DFT results

molybdenum (100) (clean starting surface, added sulfur coverage 7.6 nm⁻²), recoil ejection of MoS from the surface, outward-normal kick to the whole MoS group incl. shared ligands, 9 Mo-Mo, 3 Mo-S and 4 S-Mo bonds to the surface, Mo 1.25 Å below the highest atom, 0.79 nm² cell, 0 K, single trajectory at 10.25 eV recoil / r2SCAN molecular dynamics / max. MoS restoring force 5.12 eV/Å / upward displacement of the MoS at maximum restoring force 0.810 Å / MoS exit angle relative to the normal as it clears the surface 0 degrees / parallel kinetic energy E$_∥$ of MoS on clearing the surface 0.00 eV / kinetic energy of the MoS group about its centre of mass as it comes free 0.23 eV / E$_{kin}$ of the slab at the instant the ejected MoS clears the surface 1.04 eV